Crystal & System & Functional & Remark & Core-level Ru 3d5/2 binding energy (from the Fermi level, calibrated to one measured line) [eV] & Core-level Ru 3d5/2 binding-energy shift (relative to the substrate's own line) [eV] & Initial-state part of the Ru 3d5/2 shift (relative to the substrate's own line) [eV] & Final-state (screening) part of the Ru 3d5/2 shift (relative to the substrate's own line) [eV] \\
\hline
bare Ru(0001) & surface Ru atom (bonded to H and 9 Ru; level with the adsorbate-free surface's top heavy atom) beside intact adsorbed SiH2(NHtBu)2, coverage 0.63 per nm² & r2SCAN ΔSCF on r2SCAN+rVV10 geometries & its lab check passed, but had no case like this; at best metastable, as a reacted form is lower & 279.66 & -0.33 & -0.27 & -0.06 \\